Compound  Case  Method  Remark  Result
amorphous In-Zn oxide (In:Zn = 1:2)  O atom (bonded to 1 In and 3 Zn; 2.72 Å from the defect) at an O vacancy holding one H (charge -1; as H on metal; the missing O was bonded to 3 In and 2 Zn; nearest metals In at 1.8 Å, Zn at 2.1 Å, In at 2.3 Å, In at 2.8 Å and Zn at 2.9 Å)  HSE06 on r2SCAN geometries  such values missed their lab check; a learned potential made the glass; it may ionize in a larger cell; metals trap two of the electrons, and in HSE06 such forms are almost never as stable as charge +1; the sign means little, as η is near 1  quadrupole coupling C_Q of ¹⁷O -1.57 MHz
amorphous Ga-Zn oxide (Ga:Zn = 1:5)  O atom (bonded to 4 Zn at 1.94 to 2.16 Å), defect-free, quenched sample 7  HSE06 on r2SCAN geometries  such values missed their lab check; a learned potential made the glass  quadrupole coupling C_Q of ¹⁷O 2.63 MHz
Ga2O3 in the amorphous state  O atom (bonded to 3 Ga; 2.48 Å from the defect) at an O vacancy holding one H (charge -1; as H on metal; the missing O was bonded to 3 Ga; nearest metals Ga at 1.9 Å, Ga at 2.0 Å, Ga at 2.2 Å, Ga at 3.0 Å and Ga at 3.2 Å)  LAK on r2SCAN geometries  such values missed their lab check; a learned potential made the glass; metals trap two of the electrons  quadrupole coupling C_Q of ¹⁷O 4.54 MHz
InGaZnO4 in a low-density amorphous state at 5.53 g/cm³  O atom (bonded to 1 In and 3 Zn; 3.71 Å from the defect) at interstitial H (charge +1; as a hydroxyl; nearest metals Zn at 2.4 Å, Ga at 2.7 Å, Zn at 2.8 Å, Ga at 2.8 Å and Zn at 2.9 Å)  LAK on r2SCAN geometries  such values missed their lab check; a learned potential made the glass  quadrupole coupling C_Q of ¹⁷O 2.76 MHz
amorphous In-Ga oxide (In:Ga = 1:5)  O atom (bonded to 1 In and 2 Ga at 1.81 to 2.31 Å), defect-free, quenched sample 6  r2SCAN meta-GGA  such values missed their lab check; a learned potential made the glass  quadrupole coupling C_Q of ¹⁷O 4.90 MHz; field-gradient asymmetry η 0.40
amorphous In-Ga-Zn-O (In:Ga:Zn = 2:1:2)  O atom (bonded to 1 In and 3 Zn; 3.34 Å from the defect) at an O vacancy holding one H (charge -1; as H on metal; the missing O was bonded to 1 Ga and 3 Zn; nearest metals Zn at 1.7 Å, Ga at 2.1 Å, Zn at 2.5 Å, Zn at 2.8 Å and In at 2.8 Å)  LAK on r2SCAN geometries  such values missed their lab check; a learned potential made the glass; it may ionize in a larger cell; metals trap two of the electrons, and in HSE06 such forms are almost never as stable as charge +1  quadrupole coupling C_Q of ¹⁷O -2.54 MHz
amorphous In-Ga-Zn-O (In:Ga:Zn = 10:1:1)  O atom (bonded to 3 In; 3.34 Å from the defect) at interstitial H (charge -1; as H on metal; nearest metals In at 1.8 Å, In at 2.8 Å, Zn at 2.9 Å, Ga at 3.2 Å and In at 3.2 Å)  r2SCAN meta-GGA  such values missed their lab check; a learned potential made the glass; usually not the lowest form at this charge; includes a lasting rearrangement of the glass  quadrupole coupling C_Q of ¹⁷O 5.19 MHz; field-gradient asymmetry η 0.12
amorphous In-Zn-O with In:Zn = 2:1  O atom (bonded to 2 In and 2 Zn; 3.28 Å from the defect) at an O vacancy holding one H (charge +1; as H on metal; the missing O was bonded to 4 In; nearest metals In at 1.9 Å, In at 2.4 Å, In at 2.4 Å, In at 2.8 Å and Zn at 3.5 Å)  LAK on r2SCAN geometries  such values missed their lab check; a learned potential made the glass  quadrupole coupling C_Q of ¹⁷O 1.52 MHz
amorphous Ga-Zn-O with Ga:Zn = 2:1  O atom (bonded to 3 Ga and 1 Zn; 3.43 Å from the defect) at an O vacancy holding two H (charge +2; as one H on metal and a hydroxyl; the missing O was bonded to 2 Ga and 1 Zn; nearest metals Ga at 1.8 Å, Ga at 1.9 Å, Zn at 3.2 Å, Ga at 3.4 Å and Ga at 3.5 Å)  r2SCAN meta-GGA  such values missed their lab check; a learned potential made the glass  quadrupole coupling C_Q of ¹⁷O 2.88 MHz; field-gradient asymmetry η 0.84
amorphous In-Zn-O with In:Zn = 1:3  O atom (bonded to 1 In and 3 Zn; 3.47 Å from the defect) at an O vacancy (charge 0; the missing O was bonded to 4 Zn; nearest metals Zn at 1.6 Å, Zn at 1.8 Å, Zn at 1.9 Å, Zn at 2.1 Å and Zn at 3.5 Å)  LAK on r2SCAN geometries  such values missed their lab check; a learned potential made the glass  quadrupole coupling C_Q of ¹⁷O -1.72 MHz
amorphous In-Zn oxide (In:Zn = 5:1)  O atom (bonded to 2 In and 1 Zn; 2.72 Å from the defect) at interstitial H (charge -1; as a hydroxyl; nearest metals Zn at 2.5 Å, In at 2.6 Å, In at 2.9 Å, In at 2.9 Å and In at 3.0 Å)  r2SCAN meta-GGA  such values missed their lab check; a learned potential made the glass; it may ionize in a larger cell; metals trap two of the electrons, and in HSE06 such forms are almost never as stable as charge +1  quadrupole coupling C_Q of ¹⁷O 4.26 MHz; field-gradient asymmetry η 0.47
amorphous Ga-Zn-O with Ga:Zn = 1:1  O atom (bonded to 2 Ga and 2 Zn; 3.68 Å from the defect) at interstitial H (charge +1; as a hydroxyl; nearest metals Ga at 2.4 Å, Zn at 2.4 Å, Ga at 3.0 Å, Zn at 3.1 Å and Zn at 3.5 Å)  HSE06 on r2SCAN geometries  such values missed their lab check; a learned potential made the glass  quadrupole coupling C_Q of ¹⁷O 2.52 MHz
amorphous In-Ga-Zn-O (In:Ga:Zn = 1:3:2)  O atom (bonded to 1 In, 1 Ga and 1 Zn; 2.55 Å from the defect) at interstitial H (charge -1; as a hydroxyl; nearest metals Zn at 2.4 Å, Zn at 2.4 Å, Zn at 2.4 Å, Ga at 2.6 Å and In at 2.7 Å)  HSE06 on r2SCAN geometries  such values missed their lab check; a learned potential made the glass; metals trap two of the electrons, and in HSE06 such forms are almost never as stable as charge +1; includes a lasting rearrangement of the glass  quadrupole coupling C_Q of ¹⁷O 5.56 MHz
amorphous In-Ga-Zn oxide (In:Ga:Zn = 4:1:1)  O atom (bonded to 2 In and 1 Zn; 3.07 Å from the defect) at an O vacancy holding one H (charge -1; as H on metal; the missing O was bonded to 3 In and 1 Zn; nearest metals In at 1.9 Å, Zn at 2.2 Å, In at 2.3 Å, In at 2.5 Å and Ga at 3.2 Å)  LAK on r2SCAN geometries  such values missed their lab check; a learned potential made the glass; it may ionize in a larger cell; metals trap two of the electrons, and in HSE06 such forms are almost never as stable as charge +1  quadrupole coupling C_Q of ¹⁷O 5.00 MHz
amorphous In-Ga-Zn oxide (In:Ga:Zn = 1:4:1)  O atom (bonded to 2 Ga and 1 Zn; 3.21 Å from the defect) at interstitial H (charge -1; as a hydroxyl; nearest metals Ga at 2.4 Å, Ga at 2.5 Å, In at 2.5 Å, Ga at 3.3 Å and Ga at 3.5 Å)  LAK on r2SCAN geometries  such values missed their lab check; a learned potential made the glass; the structure isn't a minimum in HSE06; metals trap two of the electrons, and in HSE06 such forms are almost never as stable as charge +1; includes a lasting rearrangement of the glass  quadrupole coupling C_Q of ¹⁷O 2.75 MHz
amorphous In-Zn-O with In:Zn = 1:1  O atom (bonded to 2 In and 2 Zn at 2.00 to 2.16 Å), defect-free, quenched sample 5  r2SCAN meta-GGA  such values missed their lab check; a learned potential made the glass  quadrupole coupling C_Q of ¹⁷O 2.95 MHz; field-gradient asymmetry η 0.32
amorphous In-Ga-Zn-O (In:Ga:Zn = 2:3:1)  O atom (bonded to 1 In and 2 Ga; 2.16 Å from the defect) at interstitial H (charge -1; as a hydroxyl; nearest metals Ga at 2.6 Å, Ga at 2.6 Å, Ga at 2.8 Å, Ga at 3.4 Å and Zn at 3.4 Å)  LAK on r2SCAN geometries  such values missed their lab check; a learned potential made the glass; it may ionize in a larger cell; metals trap two of the electrons, and in HSE06 such forms are almost never as stable as charge +1  quadrupole coupling C_Q of ¹⁷O 3.57 MHz
amorphous Ga-Zn-O with Ga:Zn = 1:2  O atom (bonded to 4 Zn; 2.93 Å from the defect) at interstitial H (charge -1; as H on metal; nearest metals Zn at 1.6 Å, Zn at 1.6 Å, Ga at 3.0 Å, Zn at 3.5 Å and Zn at 3.6 Å)  r2SCAN meta-GGA  such values missed their lab check; a learned potential made the glass; usually not the lowest form at this charge; includes a lasting rearrangement of the glass  quadrupole coupling C_Q of ¹⁷O -1.51 MHz; field-gradient asymmetry η 0.35
amorphous In-Ga-Zn-O (In:Ga:Zn = 3:2:1)  O atom (bonded to 2 In and 2 Ga; 2.52 Å from the defect) at an O vacancy (charge +2; the missing O was bonded to 2 In and 1 Ga; nearest metals Ga at 2.1 Å, In at 2.4 Å, In at 2.4 Å, In at 3.5 Å and Ga at 3.7 Å)  HSE06 on r2SCAN geometries  such values missed their lab check; a learned potential made the glass; the sign means little, as η is near 1  quadrupole coupling C_Q of ¹⁷O 2.39 MHz
amorphous In-Ga-Zn-O (In:Ga:Zn = 1:1:2)  O atom (bonded to 1 In and 2 Ga; 2.84 Å from the defect) at an O vacancy with one H 2.1 Å away (charge -1; as H on metal; the missing O was bonded to 1 Ga and 3 Zn; the metals nearest to the vacant site are Ga at 1.5 Å, Zn at 1.7 Å, Zn at 1.8 Å, Zn at 2.0 Å and Zn at 3.3 Å)  LAK on r2SCAN geometries  such values missed their lab check; a learned potential made the glass; it may ionize in a larger cell; metals trap two of the electrons, and in HSE06 such forms are almost never as stable as charge +1  quadrupole coupling C_Q of ¹⁷O 5.30 MHz
amorphous In-Ga-O with In:Ga = 2:1  O atom (bonded to 3 In and 2 Ga; 2.93 Å from the defect) at interstitial H (charge +1; as a hydroxyl; nearest metals Ga at 2.6 Å, In at 2.7 Å, In at 2.8 Å, In at 2.8 Å and Ga at 3.1 Å)  LAK on r2SCAN geometries  such values missed their lab check; a learned potential made the glass  quadrupole coupling C_Q of ¹⁷O -2.19 MHz
amorphous In-Ga-Zn-O (In:Ga:Zn = 5:1:3)  O atom (bonded to 4 In at 2.11 to 2.21 Å), defect-free, quenched sample 5  r2SCAN meta-GGA  such values missed their lab check; a learned potential made the glass  quadrupole coupling C_Q of ¹⁷O 2.27 MHz; field-gradient asymmetry η 0.17
amorphous In-Ga-O with In:Ga = 1:2  O atom (bonded to 2 Ga; to 1 In and 2 Ga without the defect; 1.37 Å from the defect) at interstitial H (charge -1; as a hydroxyl; nearest metals Ga at 2.4 Å, Ga at 2.4 Å, Ga at 2.5 Å, Ga at 2.7 Å and In at 2.9 Å)  HSE06 on r2SCAN geometries  such values missed their lab check; a learned potential made the glass; metals trap two of the electrons, and in HSE06 such forms are almost never as stable as charge +1; includes a lasting rearrangement of the glass  quadrupole coupling C_Q of ¹⁷O -4.62 MHz
amorphous In-Ga-Zn-O (In:Ga:Zn = 5:1:6)  O atom (bonded to 1 In and 3 Zn at 1.93 to 2.20 Å), defect-free, quenched sample 7  HSE06 on r2SCAN geometries  such values missed their lab check; a learned potential made the glass  quadrupole coupling C_Q of ¹⁷O 2.45 MHz
amorphous In-Ga oxide (In:Ga = 3:1)  O atom (bonded to 2 In and 1 Ga; 3.62 Å from the defect) at an O vacancy holding two H (charge +2; as one H on metal and a hydroxyl; the missing O was bonded to 3 In and 1 Ga; nearest metals Ga at 2.0 Å, In at 2.1 Å, In at 2.2 Å, In at 2.4 Å and In at 3.6 Å)  r2SCAN meta-GGA  such values missed their lab check; a learned potential made the glass  quadrupole coupling C_Q of ¹⁷O 4.13 MHz; field-gradient asymmetry η 0.15
amorphous In-Ga-Zn-O (In:Ga:Zn = 1:2:1)  O atom (bonded to 2 Ga and 1 Zn; 2.52 Å from the defect) at interstitial H (charge -1; as a hydroxyl; nearest metals Zn at 2.3 Å, Zn at 2.4 Å, Zn at 2.6 Å, Ga at 2.8 Å and Ga at 3.5 Å)  HSE06 on r2SCAN geometries  such values missed their lab check; a learned potential made the glass; metals trap two of the electrons, and in HSE06 such forms are almost never as stable as charge +1; includes a lasting rearrangement of the glass  quadrupole coupling C_Q of ¹⁷O 4.38 MHz
amorphous In-Ga-Zn oxide (In:Ga:Zn = 3:1:1)  O atom (bonded to 3 In at 2.06 to 2.21 Å), defect-free, quenched sample 8  r2SCAN meta-GGA  such values missed their lab check; a learned potential made the glass  quadrupole coupling C_Q of ¹⁷O 3.38 MHz; field-gradient asymmetry η 0.85
amorphous In-Ga-Zn-O (In:Ga:Zn = 1:3:6)  O atom (bonded to 2 Ga and 1 Zn; 2.65 Å from the defect) at an O vacancy with one H 3.7 Å away (charge -1; as H on metal; the missing O was bonded to 1 Ga and 3 Zn; the metals nearest to the vacant site are Ga at 1.3 Å, Ga at 1.7 Å, Zn at 2.3 Å, Zn at 3.3 Å and Zn at 3.4 Å)  HSE06 on r2SCAN geometries  such values missed their lab check; a learned potential made the glass; metals trap two of the electrons, and in HSE06 such forms are almost never as stable as charge +1  quadrupole coupling C_Q of ¹⁷O 4.33 MHz
amorphous Ga-Zn-O with Ga:Zn = 5:1  O atom (bonded to 2 Ga and 1 Zn; 3.82 Å from the defect) at interstitial H (charge +1; as a hydroxyl; nearest metals Ga at 2.5 Å, Ga at 2.5 Å, Ga at 2.8 Å, Zn at 3.1 Å and Zn at 3.3 Å)  LAK on r2SCAN geometries  such values missed their lab check; a learned potential made the glass  quadrupole coupling C_Q of ¹⁷O 3.44 MHz